Computed values

| crystal | symmetry | method | remark | result |
|---|---|---|---|---|
| TiAl on CdS(0001) | - | r2SCAN meta-GGA | - | interfacial energy -0.423 J/m2 |
| Si(111) [Fd-3m] with a RbBr(100) [Fm-3m] overlayer, coincidence cell 2 | - | r2SCAN+rVV10 with HSE06 band edges | - | valence-band edge of the film above that of the substrate -3.14 eV; conduction-band edge of the film above that of the substrate 1.11 eV |
| amorphous SrO on 4H-SiC | - | dielectric-dependent PBE0 | a learned potential made the glass | calculated forbidden gap width of the dielectric 4.12 eV |
| PbHfO3–Sr0.5Pb0.5HfO3 heterointerface on a (001) KTa0.75Nb0.25O3 substrate | - | a dielectric-dependent hybrid + SOC | this method failed a lab check: barrier for electrons | conduction-band edge of the second layer above that of the first layer 0.772 eV |
| InSe(0001) [P6_3/mmc] with a BaPdS2(010) [Cmcm] overlayer | - | r2SCAN+rVV10 with HSE06 band edges | - | valence-band edge of the film above that of the substrate 0.517 eV; conduction-band edge of the film above that of the substrate 0.598 eV |
| Mg3WO6 | P21/c | HSE06 hybrid DFT | - | calculated direct gap Eg^dir 4.68 eV; calculated band gap with SOC 4.60 eV |
| Ti5Si3(10-10) [P6_3/mcm] on top of TaSb2(001) [C2/m] | - | r2SCAN+rVV10 | - | work of interfacial separation 3.52 J/m2; minimum distance across the interface d_min 2.54 Å; contact potential difference -0.0213 eV |
| NiSi2(111) [Fm-3m] on top of WC(11-20) [P-6m2] | - | r2SCAN+rVV10 | - | work of interfacial separation 3.29 J/m2; minimum distance across the interface d_min 1.83 Å; contact potential difference -0.217 eV |
| a-ZrO2–LuZr interface | - | r2SCAN with HSE06 band edges | a learned potential made the glass; doubtful | hole barrier height 4.27 eV |
| IrSi(101) [Pnma]/BaCu2O2(112) [I4_1/amd] | - | r2SCAN+rVV10 with HSE06 band edges | this method failed a lab check: a barrier's change between two metals on one substrate | electron barrier height 0.961 eV; hole barrier height 1.62 eV |
| Cu2O(110) [Pn-3m] with a SiC(110) [F-43m] overlayer | - | r2SCAN+rVV10 with HSE06 band edges | - | valence-band edge of the film above that of the substrate -0.248 eV; conduction-band edge of the film above that of the substrate 0.0233 eV |
| Au(111) [Fm-3m] on top of Y2O3(110) [Ia-3] | - | r2SCAN+rVV10 | - | minimum distance across the interface d_min 2.27 Å; interface dipole 1.57 eV |